Calculated properties

According to harmonic transition-state theory on optB88-vdW//rev-vdW-DF2, the splitting of surface-bound CH₃OH into surface-bound CH₂OH and H on the rhodium (211) surface already carrying 1.7 ethylcyclopentadienyl ligands per square nanometer (1.78 nm² cell) (remark: the same calculation in rev-vdW-DF2 missed its lab check on clean surfaces' barriers; any barrier to entering the layer is left out) has a common logarithm of the reaction probability per surface collision from the gas phase at 300 °C, layer blocking not included of -2.0.